Computed values

Within SevenNet-l3i5 (machine-learned potential), Ba3 O9 Pb1 Sn1 Zr1 in Amm2, no. 38 is found to have an energy of formation of -2.4 eV/atom.